amorphous SiO2 surface with an OH density of 4.1 nm⁻², reaction O-H* + Mo(C6H6)2 → O-Mo(C6H6)(C6H6·H)*, 1.45 nm² of surface per supercell
functional: ωB97M-V//r2SCAN+rVV10
remark: r2SCAN+rVV10 missed its lab check on barriers; a lower path may exist; a structure isn't fully relaxed; one patch of a glass that a learned potential made; the slab has a lower form
saddle-point energy relative to the isolated reactants: 0.07 eV